First-principles data

[r2SCAN] carbon on oxygen's site in a stack of monoclinic HfO2(010) sandwiched between TiN(001) electrodes, 2.2 Å from the electrode's outer plane at interface 1, at a site bonded to 3 Hf + 1 Ti, 9.4×10¹³ per cm² (remark: one site in one model; includes another atom's leaving its site): Bader charge transfer from defect to electrode, in electrons gained by the electrode = -0.76, shortest bond distance from the C atom, to a neighboring Ti = 2.03 Å, Bader charge of the C atom = -1.81 e